Simulation summary

- Wulff shape of polar orthorhombic (Pca21) HfO2, polar axis c, with water at a chemical potential of -1.0 eV from a free molecule's energy at 0 K, built from the faces (001), (010), (011), (100), (101), (110), (111): r²SCAN+rVV10 (remark: not checked against measurements) area share of the (111) faces 26 %, area share of the (100) faces 5 %, area share of the (010) faces 9 %, area share of the (001) faces 16 %, area share of the (110) faces 31 %, area share of the (011) faces 7 %
- dipolar dissociation (DD) channel e⁻ + MoOF → O⁻ + [MoF]⁺ + e⁻ (gas phase): ωB97M-V//ωB97X-D3(BJ) (remark: not checked against measurements; unsure, as CCSD(T) disagrees) thermochemical threshold energy at 0 K 12.71 eV
- bare copper(111), reaction HfCp(NMe2)3 → C11H22HfN3* + H* (by C-H scission; HfCp(NMe2)3 = (cyclopentadienyl)tris(dimethylamido)hafnium) at a full inhibitor layer of butylphosphonic acid (bound by BuPO3H2 → PC4H10O3* + ½ H2; 5.4 per nm²), 1.48 nm² surface unit cell, gas-phase pressure of 10 Pa: transition-state theory on optB88-vdW//r²SCAN+rVV10 (remark: not checked against measurements; a surface atom is drawn up, over an unknown barrier; from a constrained structure, not a true saddle; the final products' energy is unknown; the inhibitors move aside, over an unknown barrier; with estimated vibrations) log10 of the net rate per site in s⁻¹, ignoring competing reactions (150 °C) -36.8, log10 of the net rate per site in s⁻¹, ignoring competing reactions (250 °C) -30.3, log10 of the net rate per site in s⁻¹, ignoring competing reactions (350 °C) -25.8
- reaction H2* + F* → HF* + H* on Mo/Si-terminated tetragonal MoSi2(110): r²SCAN+rVV10//rev-vdW-DF2 (remark: not checked against measurements) reaction energy (each species adsorbed separately) 1.10 eV